compound  system  method  remark  d(S-H), q = 0 [Å]  S-H stretch harmonic vibrational frequency in the 0 charge state [cm^-1]  anharmonic S-H stretch wavenumber, charge state 0 [cm^-1]  harmonic vibrational frequency of the S-D stretch, charge 0 [cm^-1]  ν_anh(S-D), charge 0 [cm^-1]
Si dangling bond (backed by three O) with added SH near the interface of SiO2 on Si(001)  3.1 Å into the a-SiO2 from interface 1  r2SCAN  one site in one model; this method missed its lab check  1.348  2655  2565  1907  1860
Si dangling bond (backed by two Ge and one O) with added SH near the interface of HfO2/SiO2 on Si0.75Ge0.25(001) strained to Si  Si0.75Ge0.25 side of interface 4, the lower (001) face of Si0.75Ge0.25 against SiO2, 0.4 Å in  r2SCAN  one site in one model; this method missed its lab check  1.345  2658  2555  1909  1856